DFT results

a free-standing (111) film of 5 cation layers cut from polar orthorhombic (Pca21) HfO2, polar axis c, with 1 × (O replaced by 2 F) on each face per 45 Å² cell
functional: r2SCAN+rVV10
remark: not checked against measurements
separation of cation layers 1 and 2 (layer 1 at the face with positive polarization charge): 2.967 Å
separation of cation layers 2 and 3 (layer 1 at the face with positive polarization charge): 2.964 Å
separation of cation layers 3 and 4 (layer 1 at the face with positive polarization charge): 2.972 Å
separation of cation layers 4 and 5 (layer 1 at the face with positive polarization charge): 2.986 Å

a free-standing (-111) film of 5 cation layers cut from monoclinic (P21/c) ZrO2, with 1 NH3 taken up on each face per 44 Å² cell
functional: r2SCAN+rVV10
remark: not checked against measurements
interlayer spacing between cation layers 1 and 2 (numbered from the surface, averaged over both faces): 3.167 Å
interlayer spacing between cation layers 2 and 3 (numbered from the surface, averaged over both faces): 3.157 Å